Computed values

We ran r2SCAN on the (100) surface of V3CP (space group Cmcm) (ending in V3CP over V3CP) and found that its outward shift δz of outer V atoms with respect to mid-slab is -0.18 angstrom, its outward shift δz of outer C atoms with respect to mid-slab is -0.07 angstrom and its outward shift δz of outer P atoms with respect to mid-slab is 0.21 angstrom.
We ran r²SCAN+U on the (0001) surface of Cr2(SO4)3 (space group R-3) (ending in Cr over 3 O) and found that its outward shift δz of outer Cr atoms with respect to mid-slab is -0.73 angstrom.